Calculated properties

| crystal | space group | case | theory | interatomic distance of the most elongated W-S neighbor pair at 0% strain in tension [Å] | interatomic distance of the most elongated W-S neighbor pair at 1% strain in tension [Å] | interatomic distance of the most elongated W-S neighbor pair at 2.5% strain in tension [Å] | interatomic distance of the most elongated W-S neighbor pair at 5% strain in tension [Å] | interatomic distance of the most elongated W-S neighbor pair at 7.5% strain in tension [Å] | interatomic distance of the most elongated W-S neighbor pair at 10% strain in tension [Å] |
|---|---|---|---|---|---|---|---|---|---|
| S2W | No. 194 | 2H polytype, in tension along [10-10], other stresses relaxed | r²SCAN+rVV10 | 2.406 | 2.415 | 2.427 | 2.451 | 2.476 | 2.504 |